Relaxed structures from a DFT study of interstitial Mo in Ge4Se3S (P-1)

They can include metastable forms and reference structures, such as a clean host or a free molecule. Learned potentials proposed many of the starting structures, and made any amorphous part.

A periodic cell (32 Ge, 1 Mo, 8 S and 24 Se atoms, net moment 2 μB), relaxed in DD-RSH-CAM:
65
Lattice="-11.7588 0.0165 -0.0215 3.5389 -2.9523 -10.8487 -3.7098 -11.5476 0.0072" pbc="T T T"
Ge -11.692 -13.515 -9.563
Ge -5.832 -13.462 -9.552
Ge -1.136 -7.75 -9.578
Ge -7.02 -7.63 -9.454
Ge -4.705 -4.689 -9.46
Ge -3.373 -10.633 -9.422
Ge -9.259 -10.499 -9.377
Se -1.391 -5.187 -9.382
Ge 1.186 -4.857 -9.446
Se -2.456 -13.868 -9.271
Se -8.379 -13.676 -9.324
Se -7.257 -5.094 -9.273
Se -5.889 -10.954 -9.174
Se -0.016 -10.988 -9.22
Se -3.576 -8.099 -9.109
Se -9.498 -7.941 -9.109
S -2.908 -11.047 -7.071
Se -0.724 -8.162 -7.052
S -8.851 -10.855 -7.045
Se -6.408 -7.971 -6.964
S 1.011 -5.095 -6.993
S -4.802 -4.662 -7.044
Se -1.61 -2.366 -7.045
Se -7.542 -2.242 -7.037
Ge -1.412 -4.895 -6.943
Ge -8.744 -13.351 -6.792
Ge -12.298 -10.662 -6.764
Ge 0.893 -1.887 -6.776
Ge -6.494 -10.481 -6.688
Ge -7.163 -4.76 -6.727
Ge -3.748 -7.953 -6.575
Ge -10.105 -7.422 -6.639
Mo -3.338 -5.608 -5.429
Ge -7.797 -7.003 -4.367
Ge -3.033 -1.186 -4.263
Ge -10.154 -9.757 -4.171
Ge -4.296 -9.699 -4.219
Ge -8.98 -1.205 -4.196
Ge -11.335 -3.953 -4.105
Ge -5.546 -3.91 -4.088
Se -10.159 -12.305 -3.875
Se -4.235 -12.296 -3.905
S -7.764 -9.412 -3.858
Ge -1.845 -6.966 -3.887
S -1.903 -9.303 -3.769
Se -5.258 -6.461 -3.833
S -3.125 -3.656 -3.803
S -8.971 -3.594 -3.787
Se -11.183 -6.528 -3.749
Se -10.659 -9.419 -1.654
Se -8.206 -6.503 -1.724
Se -9.433 -0.676 -1.681
Se -3.524 -0.725 -1.715
Se -4.825 -9.371 -1.631
Se -11.882 -3.561 -1.625
Se -6.016 -3.581 -1.602
Ge -7.344 -9.724 -1.46
Se -2.376 -6.476 -1.48
Ge -13.2 -9.707 -1.386
Ge -8.517 -3.993 -1.411
Ge -2.613 -3.942 -1.367
Ge -6.044 -1.019 -1.377
Ge -0.197 -1.024 -1.386
Ge -10.648 -6.916 -1.226
Ge -4.875 -6.886 -1.242

A periodic cell (32 Ge, 1 Mo, 8 S and 24 Se atoms, charge -2, net moment 2 μB), relaxed in DD-RSH-CAM:
65
Lattice="-11.7588 0.0165 -0.0215 3.5389 -2.9523 -10.8487 -3.7098 -11.5476 0.0072" pbc="T T T"
Ge -5.905 -13.491 -9.589
Ge -1.148 -7.727 -9.56
Ge -11.641 -13.408 -9.425
Ge -3.452 -10.615 -9.401
Ge -7.001 -7.452 -9.433
Ge 1.283 -4.823 -9.403
Ge -4.555 -4.711 -9.402
Ge -9.263 -10.428 -9.288
Se -1.277 -5.196 -9.278
Se -2.421 -13.789 -9.246
Se -0.019 -10.856 -9.177
Se -3.655 -8.079 -9.197
Se -7.08 -4.916 -9.159
Se -8.324 -13.777 -9.09
Se -5.938 -11.019 -9.064
Se -9.495 -7.881 -9.14
S -2.922 -10.971 -7.051
Se -1.483 -2.435 -7.085
Se -0.743 -8.002 -7.03
S -3.959 -5.189 -7.032
S 1.268 -5.011 -7.015
S -8.863 -10.746 -6.892
Se -6.659 -7.542 -6.92
Se -7.659 -2.136 -6.908
Ge -2.699 -13.373 -6.737
Ge -12.319 -10.526 -6.721
Ge -4.13 -7.579 -6.686
Ge -1.242 -4.975 -6.694
Ge -6.438 -10.484 -6.58
Ge -10.049 -7.335 -6.649
Ge -7.542 -5.056 -6.63
Ge -8.954 -13.14 -6.474
Ge -5.422 -4.378 -5.32
Ge -6.404 -12.702 -5.227
Ge -9.024 -1.181 -4.168
Ge -10.23 -9.705 -4.144
Ge -4.321 -9.686 -4.132
Ge -7.919 -6.963 -4.1
Ge -2.146 -6.808 -4.008
Ge 0.302 -3.878 -4.001
Mo -4.57 -2.334 -4.005
Se -4.265 -12.243 -3.929
Se -5.415 -6.523 -3.884
S -7.85 -9.38 -3.801
S -1.974 -9.301 -3.761
Se -11.367 -6.415 -3.787
S -8.981 -3.551 -3.796
S -2.743 -3.863 -3.674
Se -10.261 -12.21 -3.575
Se -5.851 -3.498 -1.883
Se -3.652 -0.842 -1.824
Se -9.518 -0.654 -1.66
Se -4.918 -9.37 -1.634
Se -10.786 -9.303 -1.632
Se -8.338 -6.433 -1.614
Ge -7.427 -9.863 -1.463
Se -2.449 -6.567 -1.477
Ge -8.368 -3.842 -1.494
Se -11.777 -3.561 -1.523
Ge -13.329 -9.662 -1.437
Ge -2.598 -3.986 -1.37
Ge -0.273 -1.053 -1.364
Ge -10.846 -6.782 -1.298
Ge -4.967 -6.807 -1.32
Ge -5.999 -1.151 -0.992

A periodic cell (32 Ge, 1 Mo, 8 S and 24 Se atoms, charge -1, net moment 3 μB), relaxed in DD-RSH-CAM:
65
Lattice="-11.7588 0.0165 -0.0215 3.5389 -2.9523 -10.8487 -3.7098 -11.5476 0.0072" pbc="T T T"
Ge -5.926 -13.367 -9.648
Ge -11.727 -13.381 -9.476
Ge -1.14 -7.684 -9.546
Ge -6.995 -7.465 -9.454
Ge -3.461 -10.555 -9.387
Ge -9.321 -10.367 -9.386
Ge 1.252 -4.774 -9.398
Ge -4.571 -4.714 -9.363
Se -8.384 -13.718 -9.256
Se -1.289 -5.154 -9.25
Se -2.503 -13.744 -9.244
Se -0.069 -10.835 -9.183
Se -3.649 -8.019 -9.19
Se -7.076 -4.933 -9.155
Se -9.501 -7.828 -9.145
Se -5.957 -10.938 -9.036
Se -1.561 -2.407 -7.081
S -2.951 -10.917 -7.032
S -8.928 -10.748 -6.99
Se -0.755 -7.982 -7.011
S -3.996 -5.095 -7.005
S 1.259 -4.954 -6.995
Se -7.629 -2.141 -6.981
Se -6.645 -7.567 -6.931
Ge -8.911 -13.121 -6.801
Ge -2.769 -13.317 -6.733
Ge -12.331 -10.508 -6.714
Ge -4.113 -7.51 -6.678
Ge -1.242 -4.944 -6.68
Ge -10.068 -7.285 -6.646
Ge -7.568 -5.113 -6.638
Ge -6.526 -10.479 -6.532
Ge -5.493 -4.399 -5.261
Ge -6.455 -12.731 -5.217
Ge -4.255 -9.731 -4.167
Ge -9.018 -1.217 -4.169
Ge -10.223 -9.713 -4.113
Ge -7.907 -6.97 -4.086
Ge -2.112 -6.86 -3.998
Ge 0.337 -3.913 -3.993
Se -4.251 -12.268 -3.932
Se -5.413 -6.542 -3.871
S -7.845 -9.396 -3.82
S -1.914 -9.357 -3.758
Se -11.335 -6.45 -3.78
S -8.949 -3.587 -3.806
Se -10.214 -12.253 -3.693
Mo -4.486 -2.46 -3.747
S -2.67 -3.989 -3.626
Se -4.908 -9.386 -1.669
Se -5.879 -3.551 -1.725
Se -3.598 -0.837 -1.73
Se -9.476 -0.692 -1.663
Se -10.759 -9.332 -1.6
Se -8.328 -6.442 -1.597
Ge -7.407 -9.839 -1.473
Se -2.417 -6.631 -1.454
Ge -8.422 -3.857 -1.475
Se -11.714 -3.59 -1.505
Ge -13.31 -9.7 -1.426
Ge -0.228 -1.075 -1.365
Ge -10.826 -6.801 -1.284
Ge -4.939 -6.84 -1.29
Ge -2.503 -4.062 -1.311
Ge -6.004 -1.132 -1.078

A periodic cell (32 Ge, 1 Mo, 8 S and 24 Se atoms, charge +1, net moment 1 μB), relaxed in DD-RSH-CAM:
65
Lattice="-11.7588 0.0165 -0.0215 3.5389 -2.9523 -10.8487 -3.7098 -11.5476 0.0072" pbc="T T T"
Ge -4.733 -4.658 -9.666
Ge -7.089 -7.601 -9.594
Ge -11.68 -13.526 -9.533
Ge -5.793 -13.496 -9.53
Ge -1.127 -7.684 -9.547
Ge -3.379 -10.635 -9.402
Ge -9.257 -10.512 -9.386
Ge 1.15 -4.804 -9.389
Se -8.345 -13.696 -9.301
Se -3.63 -8.05 -9.266
Se -7.272 -5.083 -9.305
Se -1.417 -5.15 -9.298
Se -2.456 -13.803 -9.244
Se -5.878 -10.979 -9.205
Se 0.005 -11.01 -9.2
Se -9.526 -7.954 -9.13
S -2.922 -10.942 -7.055
S -4.768 -4.929 -7.147
S -8.796 -10.909 -7.033
Se -0.718 -8.145 -7.042
Se -6.533 -8.03 -7.046
Ge -4.154 -7.355 -6.975
S 1.025 -5.064 -6.953
Se -7.505 -2.283 -7.023
Se -1.605 -2.314 -7.014
Ge -8.728 -13.339 -6.773
Ge -12.292 -10.607 -6.754
Ge -1.425 -4.884 -6.819
Ge -2.843 -13.35 -6.738
Ge -6.422 -10.577 -6.714
Ge -7.177 -4.807 -6.747
Ge -10.107 -7.401 -6.637
Mo -3.272 -5.646 -5.357
Ge -7.791 -7.001 -4.253
Ge -2.992 -1.232 -4.303
Ge -10.144 -9.772 -4.165
Ge -8.964 -1.212 -4.191
Ge -4.256 -9.708 -4.115
Ge -11.334 -3.985 -4.099
Ge -5.553 -3.956 -4.077
Se -10.148 -12.319 -3.883
Se -4.212 -12.26 -3.863
S -7.748 -9.415 -3.835
Ge -1.82 -7.029 -3.849
Se -5.252 -6.44 -3.772
S -3.154 -3.693 -3.824
S -8.968 -3.608 -3.804
S -1.843 -9.354 -3.707
Se -11.156 -6.544 -3.746
Se -3.517 -0.764 -1.757
Se -8.195 -6.513 -1.693
Se -10.622 -9.435 -1.644
Se -4.794 -9.401 -1.638
Se -11.891 -3.565 -1.623
Se -6.038 -3.558 -1.59
Se -9.414 -0.712 -1.641
Ge -7.329 -9.776 -1.464
Se -2.359 -6.516 -1.452
Ge -8.529 -3.977 -1.436
Ge -2.614 -3.98 -1.377
Ge -6.038 -1.021 -1.385
Ge -13.151 -9.74 -1.332
Ge -0.192 -1.028 -1.338
Ge -10.643 -6.935 -1.231
Ge -4.86 -6.895 -1.225

A periodic cell (32 Ge, 1 Mo, 8 S and 24 Se atoms, charge +3, net moment 1 μB), relaxed in DD-RSH-CAM:
65
Lattice="-11.7588 0.0165 -0.0215 3.5389 -2.9523 -10.8487 -3.7098 -11.5476 0.0072" pbc="T T T"
Ge -4.894 -4.506 -10.268
Ge -11.863 -13.342 -9.562
Ge -6.063 -13.487 -9.463
Ge -3.494 -10.553 -9.526
Ge -1.034 -7.653 -9.514
Ge -9.316 -10.632 -9.416
Ge -6.875 -7.51 -9.426
Ge 1.478 -4.795 -9.372
Se -2.589 -13.813 -9.266
Se -0.129 -10.829 -9.257
Se -3.552 -8.015 -9.28
Se -6.025 -10.913 -9.243
Se -9.381 -8.057 -9.192
Se -1.057 -5.132 -9.213
Se -8.573 -13.917 -8.952
Se -6.959 -4.969 -8.923
S -3.091 -10.899 -7.156
S -3.947 -5.243 -7.127
Se -6.46 -7.973 -6.987
Se -0.657 -7.978 -7.001
Se -1.825 -2.216 -7.009
Se -7.759 -2.008 -7.006
S -8.781 -10.887 -6.939
S -9.956 -5.219 -6.905
Ge -3.042 -13.296 -6.827
Ge -0.723 -10.497 -6.802
Ge -3.947 -7.614 -6.757
Mo -5.788 -3.737 -6.838
Ge -6.369 -10.508 -6.74
Ge -9.888 -7.655 -6.712
Ge -1.645 -4.756 -6.717
Ge -8.912 -12.94 -5.919
Ge -7.94 -4.801 -5.87
Ge -12.68 -12.785 -4.863
Ge -5.107 -4.222 -4.359
Ge -4.363 -9.76 -4.163
Ge -10.31 -9.489 -4.184
Ge -1.996 -7.042 -4.178
Ge 0.319 -4.072 -4.243
Ge -3.043 -1.269 -4.161
Ge -7.747 -6.872 -4.085
S -8.97 -3.607 -4.056
Se -10.271 -12.109 -3.976
Se -4.329 -12.343 -3.884
S -7.883 -9.187 -3.872
S -1.986 -9.433 -3.774
Se -11.234 -6.567 -3.845
Se -5.25 -6.617 -3.813
S -2.901 -3.641 -3.822
Se -5.888 -3.604 -2.044
Se -3.583 -0.642 -1.777
Se -10.789 -9.387 -1.652
Se -8.329 -6.42 -1.701
Se -11.726 -3.639 -1.711
Se -9.509 -0.688 -1.712
Se -4.892 -9.397 -1.641
Se -2.382 -6.526 -1.628
Ge -8.383 -3.9 -1.622
Ge -7.424 -9.631 -1.454
Ge -6.024 -1.121 -1.503
Ge -13.331 -9.703 -1.417
Ge -10.874 -6.841 -1.327
Ge -2.47 -4.02 -1.345
Ge -0.214 -1.133 -1.339
Ge -4.868 -6.878 -1.198

A periodic cell (32 Ge, 8 S and 24 Se atoms), relaxed in DD-RSH-CAM with forces of up to 0.12 eV/Å left:
64
Lattice="-11.7588 0.0165 -0.0215 3.5389 -2.9523 -10.8487 -3.7098 -11.5476 0.0072" pbc="T T T"
Ge -1.107 -7.65 -9.551
Ge -11.754 -13.408 -9.547
Ge -5.873 -13.418 -9.523
Ge -3.457 -10.556 -9.456
Ge -6.978 -7.63 -9.525
Ge 1.358 -4.783 -9.456
Ge -9.324 -10.538 -9.446
Ge -4.522 -4.785 -9.418
Se -8.368 -13.798 -9.2
Se -2.494 -13.798 -9.221
Se -5.972 -10.888 -9.211
Se -0.086 -10.894 -9.211
Se -9.478 -8.005 -9.222
Se -3.599 -8.031 -9.212
Se -7.048 -5.109 -9.196
Se -1.169 -5.114 -9.248
S -8.873 -10.901 -7.072
S -2.987 -10.914 -7.076
S -9.994 -5.108 -7.086
S -4.048 -5.14 -7.055
Se -6.542 -7.972 -7.019
Se -0.679 -7.968 -7.031
Se -7.639 -2.176 -7.032
Se -1.739 -2.209 -7.018
Ge -8.83 -13.304 -6.702
Ge -2.928 -13.317 -6.719
Ge -6.496 -10.499 -6.718
Ge -0.617 -10.516 -6.721
Ge -9.924 -7.518 -6.72
Ge -4.019 -7.548 -6.698
Ge -1.643 -4.757 -6.746
Ge -7.617 -4.704 -6.708
Ge -7.915 -6.918 -4.16
Ge -3.106 -1.154 -4.154
Ge -8.996 -1.147 -4.162
Ge -10.237 -9.723 -4.144
Ge -4.357 -9.731 -4.122
Ge -2.035 -6.935 -4.14
Ge -5.44 -3.952 -4.139
Ge 0.431 -3.96 -4.125
Se -10.186 -12.264 -3.835
Se -4.297 -12.274 -3.818
S -7.862 -9.321 -3.792
S -1.979 -9.337 -3.777
Se -11.271 -6.49 -3.844
Se -5.395 -6.496 -3.843
S -8.948 -3.556 -3.807
S -3.061 -3.557 -3.792
Se -10.76 -9.349 -1.65
Se -8.35 -6.443 -1.651
Se -11.842 -3.569 -1.651
Se -9.423 -0.664 -1.656
Se -4.884 -9.352 -1.632
Se -2.477 -6.445 -1.642
Se -5.967 -3.577 -1.646
Se -3.555 -0.674 -1.649
Ge -13.281 -9.677 -1.42
Ge -7.406 -9.689 -1.417
Ge -8.49 -3.908 -1.428
Ge -2.612 -3.917 -1.418
Ge -10.848 -6.819 -1.33
Ge -4.973 -6.827 -1.33
Ge -0.159 -1.059 -1.313
Ge -6.051 -1.047 -1.33

A periodic cell (32 Ge, 1 Mo, 8 S and 24 Se atoms, charge +2, net moment 4 μB), relaxed in HSE06:
65
Lattice="-11.7588 0.0165 -0.0215 3.5389 -2.9523 -10.8487 -3.7098 -11.5476 0.0072" pbc="T T T"
Ge -4.822 -4.538 -10.343
Ge -11.877 -13.411 -9.551
Ge -5.98 -13.461 -9.49
Ge -3.466 -10.567 -9.518
Ge -1.053 -7.687 -9.527
Ge -6.885 -7.55 -9.514
Ge 1.373 -4.797 -9.476
Ge -9.296 -10.592 -9.44
Se -2.608 -13.818 -9.272
Se -3.554 -8.044 -9.253
Se -1.126 -5.162 -9.25
Se -5.989 -10.906 -9.246
Se -0.08 -10.901 -9.238
Se -9.395 -8.03 -9.246
Se -8.507 -13.876 -9.148
Se -6.957 -5.027 -9.126
S -3.882 -5.243 -7.165
S -3.024 -10.914 -7.142
S -10.103 -5.195 -7.053
S -8.791 -10.825 -7.002
Se -0.656 -8.021 -7.025
Se -6.475 -7.915 -7.039
Mo -5.668 -3.615 -7.038
Se -7.798 -2.158 -6.977
Se -1.812 -2.216 -7.018
Ge -3.018 -13.307 -6.807
Ge -0.653 -10.545 -6.79
Ge -6.398 -10.437 -6.76
Ge -9.902 -7.609 -6.763
Ge -3.968 -7.605 -6.743
Ge -1.592 -4.757 -6.736
Ge -8.049 -4.641 -6.071
Ge -8.623 -12.884 -5.899
Ge -8.965 -1.231 -4.596
Ge -5.227 -4.114 -4.267
Ge -10.236 -9.617 -4.171
Ge 0.335 -4.039 -4.18
Ge -4.318 -9.75 -4.131
Ge -1.997 -6.999 -4.15
Ge -7.84 -6.947 -4.149
Ge -2.949 -1.21 -4.065
Se -10.2 -12.224 -3.96
S -8.963 -3.617 -3.974
Se -5.31 -6.567 -3.855
Se -4.181 -12.308 -3.828
S -1.952 -9.396 -3.772
S -7.843 -9.318 -3.815
Se -11.25 -6.538 -3.846
S -2.943 -3.609 -3.802
Se -5.905 -3.616 -1.864
Se -9.416 -0.684 -1.781
Se -10.752 -9.381 -1.668
Se -8.307 -6.48 -1.675
Se -11.744 -3.623 -1.682
Se -3.521 -0.684 -1.652
Se -4.873 -9.387 -1.637
Se -2.41 -6.489 -1.644
Ge -8.383 -3.983 -1.525
Ge -13.274 -9.688 -1.429
Ge -7.394 -9.672 -1.423
Ge -2.5 -3.981 -1.358
Ge -5.979 -1.121 -1.439
Ge -4.902 -6.86 -1.294
Ge -10.83 -6.844 -1.334
Ge -0.12 -1.12 -1.309

A periodic cell (32 Ge, 1 Mo, 8 S and 24 Se atoms, charge -1, net moment 3 μB), relaxed in HSE06:
65
Lattice="-11.7588 0.0165 -0.0215 3.5389 -2.9523 -10.8487 -3.7098 -11.5476 0.0072" pbc="T T T"
Ge -5.922 -13.387 -9.619
Ge -11.729 -13.374 -9.461
Ge -1.152 -7.677 -9.537
Ge -3.476 -10.553 -9.378
Ge -9.33 -10.368 -9.373
Ge -7.005 -7.457 -9.441
Ge 1.252 -4.772 -9.394
Ge -4.561 -4.712 -9.361
Se -8.382 -13.723 -9.249
Se -2.503 -13.744 -9.243
Se -0.077 -10.828 -9.192
Se -3.654 -8.022 -9.19
Se -1.287 -5.151 -9.246
Se -9.511 -7.834 -9.147
Se -7.059 -4.924 -9.138
Se -5.968 -10.961 -9.03
Se -1.565 -2.399 -7.064
S -2.938 -10.918 -7.038
S -8.911 -10.755 -6.99
Se -0.743 -7.986 -7.019
S -4.009 -5.097 -7.001
S 1.251 -4.963 -7.001
Se -7.624 -2.135 -6.985
Se -6.627 -7.555 -6.932
Ge -8.916 -13.125 -6.809
Ge -2.769 -13.319 -6.741
Ge -12.319 -10.51 -6.723
Ge -4.107 -7.512 -6.684
Ge -10.062 -7.287 -6.655
Ge -1.251 -4.944 -6.686
Ge -7.568 -5.103 -6.626
Ge -6.513 -10.478 -6.528
Ge -5.509 -4.403 -5.254
Ge -6.463 -12.714 -5.209
Ge -4.27 -9.733 -4.159
Ge -9.02 -1.208 -4.168
Ge -10.231 -9.715 -4.105
Ge -7.907 -6.97 -4.079
Ge -2.11 -6.864 -3.993
Ge 0.348 -3.91 -3.99
Se -4.265 -12.271 -3.937
Se -5.414 -6.547 -3.873
S -7.858 -9.395 -3.81
S -1.931 -9.358 -3.754
Se -11.339 -6.445 -3.781
S -8.94 -3.574 -3.79
Mo -4.486 -2.455 -3.776
Se -10.22 -12.254 -3.692
S -2.669 -3.983 -3.629
Se -4.898 -9.383 -1.667
Se -5.871 -3.549 -1.741
Se -3.598 -0.843 -1.744
Se -9.479 -0.699 -1.664
Se -10.752 -9.329 -1.601
Se -8.327 -6.445 -1.6
Ge -7.398 -9.845 -1.479
Se -2.417 -6.63 -1.458
Ge -8.41 -3.862 -1.471
Se -11.713 -3.588 -1.511
Ge -13.301 -9.707 -1.435
Ge -0.228 -1.077 -1.381
Ge -10.824 -6.802 -1.296
Ge -4.938 -6.839 -1.305
Ge -2.503 -4.059 -1.321
Ge -5.999 -1.137 -1.091

A periodic cell (32 Ge, 1 Mo, 8 S and 24 Se atoms, charge +1, net moment 3 μB), relaxed in HSE06:
65
Lattice="-11.7588 0.0165 -0.0215 3.5389 -2.9523 -10.8487 -3.7098 -11.5476 0.0072" pbc="T T T"
Ge -5.966 -13.39 -9.586
Ge -11.965 -13.322 -9.641
Ge -9.441 -10.515 -9.512
Ge -6.949 -7.69 -9.487
Ge -1.083 -7.692 -9.473
Ge -4.529 -4.751 -9.479
Se -8.466 -13.769 -9.382
Ge -3.505 -10.52 -9.381
Ge 1.382 -4.72 -9.438
Se -7.011 -5.14 -9.255
Se -1.115 -5.136 -9.267
Se -6.032 -10.894 -9.198
Se -0.212 -10.842 -9.189
Se -9.47 -8.005 -9.207
Se -2.646 -13.753 -9.132
Se -3.606 -7.973 -9.133
S -8.966 -10.943 -7.119
S -9.917 -5.1 -7.099
Se -7.727 -2.17 -7.142
Ge -9.019 -13.279 -7.002
S -3.081 -10.84 -7.008
Se -6.598 -7.998 -6.973
Se -0.693 -7.955 -6.979
S -3.987 -5.041 -7.05
Se -1.879 -2.274 -7.031
Ge -1.56 -4.813 -6.804
Ge -7.557 -4.728 -6.792
Ge -6.575 -10.552 -6.716
Ge -0.688 -10.498 -6.678
Ge -9.928 -7.494 -6.702
Ge -4.091 -7.539 -6.611
Ge -3.046 -13.253 -6.538
Mo -3.847 -3.072 -5.435
Ge -6.861 -12.369 -4.198
Ge -8.783 -1.291 -4.227
Ge -4.335 -9.711 -4.15
Ge -10.303 -9.617 -4.099
Ge -8.047 -6.862 -4.073
Ge -0.007 -3.94 -4.127
Ge -2.118 -6.906 -4.04
Se -4.355 -12.237 -3.871
Se -11.385 -6.442 -3.855
Ge -5.776 -3.865 -3.941
S -8.179 -3.651 -3.864
Se -10.118 -12.129 -3.817
S -1.99 -9.386 -3.799
S -7.931 -9.255 -3.773
Se -5.554 -6.351 -3.817
S -2.376 -3.996 -3.788
Se -9.381 -0.754 -1.762
Se -4.952 -9.292 -1.672
Se -3.518 -0.632 -1.725
Se -10.83 -9.279 -1.633
Se -8.4 -6.426 -1.583
Se -11.644 -3.603 -1.612
Ge -13.332 -9.75 -1.492
Se -2.484 -6.566 -1.522
Se -5.744 -3.534 -1.503
Ge -7.449 -9.641 -1.428
Ge -2.44 -4.016 -1.364
Ge -8.317 -3.887 -1.416
Ge -0.087 -1.101 -1.357
Ge -5.022 -6.785 -1.303
Ge -10.929 -6.741 -1.345
Ge -5.985 -0.979 -1.33

A periodic cell (32 Ge, 1 Mo, 8 S and 24 Se atoms, charge +2, net moment 4 μB), relaxed in DD-RSH-CAM:
65
Lattice="-11.7588 0.0165 -0.0215 3.5389 -2.9523 -10.8487 -3.7098 -11.5476 0.0072" pbc="T T T"
Ge -11.771 -13.404 -9.552
Ge -5.941 -13.406 -9.573
Ge -7.013 -7.594 -9.563
Ge -4.632 -4.735 -9.512
Ge -9.328 -10.562 -9.449
Ge -3.452 -10.594 -9.434
Ge -1.156 -7.594 -9.442
Ge 1.251 -4.731 -9.346
Se -8.435 -13.773 -9.208
Se -2.538 -13.778 -9.177
Se -5.976 -10.877 -9.217
Se -0.096 -10.882 -9.188
Se -3.616 -8.032 -9.208
Se -7.151 -5.072 -9.205
Se -9.477 -8.015 -9.094
Se -1.231 -5.096 -9.012
S -8.892 -10.863 -7.077
S -4.201 -5.108 -7.059
S -3 -10.939 -7.036
Se -6.667 -7.95 -7.023
Se -7.649 -2.156 -7.038
Se -1.828 -2.141 -7.009
Se -0.646 -8.038 -6.903
S -9.93 -5.084 -6.908
Ge -4.19 -7.505 -6.791
Ge -8.85 -13.26 -6.694
Ge -3.006 -13.31 -6.695
Ge -12.365 -10.628 -6.696
Ge -6.525 -10.51 -6.714
Ge -7.468 -4.675 -6.676
Ge -1.915 -4.599 -6.601
Ge -9.928 -7.469 -6.271
Ge -2.215 -7.383 -4.956
Ge -10.842 -4.053 -4.822
Ge -6.877 -12.657 -4.123
Ge -12.701 -12.638 -4.122
Ge -4.447 -9.826 -4.099
Ge -10.188 -9.716 -4.067
Ge -7.827 -6.954 -4.055
Ge -5.546 -3.958 -4.137
S -2.053 -9.445 -3.853
Se -11.1 -6.542 -3.901
Se -4.366 -12.349 -3.815
Se -10.185 -12.244 -3.83
Se -5.318 -6.501 -3.846
Mo -1.465 -5.092 -3.817
S -8.787 -3.504 -3.835
S -7.816 -9.347 -3.715
S -3.258 -3.47 -3.698
Se -2.342 -6.387 -1.698
Se -11.93 -3.663 -1.747
Se -10.768 -9.364 -1.612
Se -4.859 -9.359 -1.605
Se -8.237 -6.442 -1.583
Se -6.006 -3.548 -1.613
Se -9.497 -0.666 -1.636
Se -3.579 -0.671 -1.609
Ge -13.313 -9.649 -1.426
Ge -4.868 -6.801 -1.356
Ge -8.511 -3.912 -1.381
Ge -7.385 -9.692 -1.33
Ge -10.729 -6.834 -1.309
Ge -0.25 -1.158 -1.337
Ge -6.083 -1.022 -1.324
Ge -2.311 -4.174 -0.507

A periodic cell (32 Ge, 1 Mo, 8 S and 24 Se atoms, charge +2, atomic moments summing to 1.7 μB), relaxed in r2SCAN+rVV10:
65
Lattice="-11.7588 0.0165 -0.0215 3.5389 -2.9523 -10.8487 -3.7098 -11.5476 0.0072" pbc="T T T"
Ge -5.938 -13.418 -9.554
Ge -11.778 -13.408 -9.535
Ge -6.97 -7.613 -9.506
Ge -4.635 -4.731 -9.49
Ge -9.312 -10.564 -9.434
Ge -3.433 -10.586 -9.43
Ge -1.136 -7.569 -9.437
Ge 1.23 -4.74 -9.351
Se -8.442 -13.761 -9.229
Se -2.546 -13.786 -9.184
Se -5.959 -10.878 -9.222
Se -0.079 -10.884 -9.183
Se -3.587 -8.019 -9.185
Se -7.145 -5.089 -9.21
Se -9.439 -8.03 -9.093
Se -1.246 -5.092 -9.008
S -8.876 -10.892 -7.073
S -3.007 -10.938 -7.032
Se -6.587 -7.944 -6.978
S -4.206 -5.111 -7.037
Se -7.657 -2.158 -7.033
Se -1.833 -2.124 -7
Se -0.652 -8.03 -6.876
S -9.976 -5.083 -6.904
Ge -4.12 -7.498 -6.752
Ge -8.842 -13.298 -6.702
Ge -3.011 -13.323 -6.694
Ge -12.377 -10.627 -6.692
Ge -6.501 -10.52 -6.718
Ge -7.505 -4.68 -6.678
Ge -1.93 -4.586 -6.562
Ge -9.965 -7.464 -6.193
Ge -2.136 -7.307 -4.891
Ge -10.895 -4.101 -4.788
Ge -12.717 -12.637 -4.144
Ge -4.518 -9.795 -4.106
Ge -10.184 -9.719 -4.076
Ge -7.811 -6.941 -4.052
Ge -5.54 -3.971 -4.146
Ge -3.199 -1.113 -4.118
Se -4.393 -12.323 -3.865
S -2.103 -9.399 -3.91
Se -11.018 -6.512 -3.881
Mo -1.489 -5.106 -3.854
Se -10.208 -12.244 -3.834
Se -5.302 -6.506 -3.841
S -8.826 -3.502 -3.847
S -7.814 -9.343 -3.714
S -3.24 -3.482 -3.727
Se -11.98 -3.716 -1.857
Se -2.303 -6.386 -1.738
Se -9.538 -0.625 -1.676
Se -10.773 -9.361 -1.623
Se -4.862 -9.357 -1.604
Se -8.196 -6.457 -1.572
Se -6.018 -3.555 -1.614
Se -3.6 -0.693 -1.595
Ge -13.327 -9.6 -1.468
Ge -4.842 -6.794 -1.367
Ge -8.526 -3.917 -1.403
Ge -0.288 -1.178 -1.414
Ge -7.386 -9.707 -1.334
Ge -10.683 -6.835 -1.295
Ge -6.106 -1.032 -1.328
Ge -2.29 -4.2 -0.485
